Simulation summary

According to LDA, the (0001) face of lonsdaleite-type Sn (11.4 Å film, hydrogen-capped) has a work function Φ of 4.53 eV.
At the LDA level, a neutral missing Se atom (site 2 of 2) in In3GaSe2S2 (P3m1, No. 156) (32-atom cell, from the pure elements) (remark: doubtful: it includes the strain energy of another functional's geometry) shows an E_form of 2.19 eV.
According to PET-OMat-S (machine-learned potential), YInAl10N12 (P-1, No. 2) has a transverse sound velocity vt of the polycrystalline aggregate of 5.686 km s⁻¹ and a ΘD (elastic) of 886.9 K.
According to GGA-PBEsol, an As-for-Ge substitution (site 3 of 7) in ordered Sn0.3125Ge0.6875 (Pmm2, No. 25) (4.55% As) has an electronic DOS in a window of about ±0.4 eV centered on the Fermi energy of 0.129 states/eV per atom.
According to AM05, MgGePAs (R3m, No. 160) (remark: doubtful: it includes the strain energy of another functional's geometry) has a formation energy of -0.06 eV/atom.
At the HSE level, the (11-20) face of ordered MgS0.5Se0.5 (P3m1, No. 156) (8.3 Å film) shows an electron affinity (EA) of 3.03 eV.
According to LAK, a (0001)-oriented slab of SiO2 (about 7 Å thick) has an IP of 8.90 eV.
According to GGA-PBEsol, the (11-20) face of ordered Ga0.5Al0.5N (R-3m, No. 166) (4.4 Å film) has a specific surface energy of 2.87 J m⁻².
At the PET-OMAD-S (machine-learned potential) level, a Pb-for-Al substitution (next to 1 As and 3 P) in ordered AlP0.75As0.25 (Amm2, No. 38) (1 in 16) shows an energy of substitution of 1.98 eV.
According to PW91, a neutral O vacancy (site 2 of 4) in Ti3MnO8 (P63mc) (24-atom cell, from the pure elements) (remark: doubtful: it includes the strain energy of another functional's geometry) has an E_form of 3.23 eV.
At the HSE06@PBE level, an atomically thin sheet of ordered In0.5Ga0.5Se (P6_3mc, No. 186) (2 layers) (remark: doubtful) shows an IP of 5.78 eV.
According to GGA-PBEsol, the (11-20) face of Ga2NP (P3m1, No. 156) (3.5 Å film) has a theoretical bandgap energy of 2.25 eV.